Simulation summary

Within HSE06, NbS8Ta2W (P3m1) is found to have a density of states within about 0.4 eV of the Fermi level of 0.429 states/eV per atom.
Within r²SCAN, a (110)-oriented Al2FeRh surface (P4/mmm) (8.2 Å slab) is found to have a mean distance to the nearest neighbour of 2.475 Å, a distance between the film's outermost nuclei of 6.843 Å and a shortest distance between two atoms of 2.445 Å.